First-principles data

formula, symmetry, case, method, result
LiAgTiO3, C2/m, "gap: HSE06, wavelength: 589, thickness: 500", "an independent-particle absorption spectrum (r²SCAN, shifted to HSE06's gap)", calculated absorption onset relative to the band gap 0.06 eV; n(589 nm) 2.46; double refraction for 589 nm light 0.080
Y3Re5In, #194, -, r²SCAN, shear modulus μ 65 GPa; elastic modulus 173 GPa